amorphous InGaZnO4 with a low mass density of 5.24 g cm⁻³, O atom (bonded to 1 Ga and 2 Zn; to 2 Ga and 2 Zn without the defect; 1.70 Å from the defect) at an O vacancy holding one H (charge +1; as H on metal; the missing O was bonded to 1 Ga and 2 Zn; nearest metals Ga at 1.9 Å, Zn at 2.1 Å, Zn at 2.2 Å, Zn at 3.0 Å and Ga at 3.0 Å)
functional: r²SCAN
remark: such values missed their lab check; a learned potential made the glass; includes a lasting rearrangement of the glass; the sign means little, as η is near 1
¹⁷O C_Q: 4.32 MHz
electric-field-gradient (EFG) asymmetry η: 0.94

alpha-quartz O2Si (P3221, No. 154), S-vacancy pair (S_O–V_O), total spin moment of 1 μB in the +1 charge state and 0 μB in the 0 charge state, with a metastable structure in the 0 charge state
functional: r²SCAN
remark: one charge is never the lowest (negative U); such barriers missed their lab check, and real ones can be far lower
classical barrier to electron trapping by the defect in charge state +1, from configuration-coordinate curves: 0.29 eV
Marcus barrier height for electron trapping at the defect with charge +1: 0.24 eV
Eb (Marcus), hole capture, q = 0: 1.25 eV